Calculated properties

DFT (LDA) run on Mg₂CdSc₆In₃ [No. 12] finished: electronic density of states near the Fermi level (within about 0.4 eV) = 0.879 states/eV per atom
DFT-PBEsol run on Ba₄Pd₄Te₃Se [No. 44], +3% biaxial strain in the (010) plane finished: electronic density of states near the Fermi level (within about 0.4 eV) = 0.062 states/eV per atom, strain energy = 21.41 meV atom⁻¹, mean biaxial stress (tension positive) = 4.013 GPa
DFT (LDA) run on TaFeNi2 [I4/mmm] finished: electronic density of states near the Fermi level (within about 0.4 eV) = 0.870 states/eV per atom, spin polarisation in the vicinity of the Fermi level = -44.91 %, largest on-site spin moment = 1.535 μ_B
DFT-r2SCAN run on HfAg5 [P4/mmm] finished: electronic density of states near the Fermi level (within about 0.4 eV) = 0.492 states/eV per atom, highest Gamma-point phonon wavenumber of the calculated cell = 173.2 cm-1